First-principles data

Compound & Case & Functional & Remark & Length of the shortest silicon–silicon bond [Å] & Maximum Si–Si bond length [Å] & Silicon–oxygen bond distance to the adsorbate [Å] \\
\hline
silicon (100) surface in the 2×1 reconstruction with one chlorine atom bonded to each dimer atom & surface Si atom (bonded to 3 Si, and to O of the adsorbate; 1.9 Å below the adsorbate-free surface's top heavy atom) beside reacted BuPO3H2 (bonded to the surface, from which Cl came loose), surface coverage 0.42 nm⁻² & r2SCAN+rVV10 & other products may be lower & 2.36 & 2.40 & 1.70 \\